Simulation summary

formula & case & theory & result \\
\hline
tetragonal (P42/nmc) ZrO2 with Sc on 6.25% of the cation sites and compensating vacancies on 1.56% of the O sites & clamped to the polar phase's (001) plane at -1% biaxial strain, in its own lowest orientation, one quasi-random Zr30Sc2O63 cell & r²SCAN+rVV10 & Bader charge of Sc (average) 2.12 e; Bader charge of Zr (average) 2.69 e; Bader charge of O (average) -1.35 e \\
polar orthorhombic (Pca21) Hf0.5Zr0.5O2 with Sc on 6.25% of the cation sites and compensating vacancies on 1.56% of the O sites & clamped to the polar phase's (001) plane at 0% biaxial strain, in its own lowest orientation, one quasi-random Hf15Zr15Sc2O63 cell & r²SCAN+rVV10 & Bader charge of Sc (average) 2.12 e; Bader charge of Hf (average) 2.73 e; Bader charge of Zr (average) 2.69 e; Bader charge of O (average) -1.36 e \\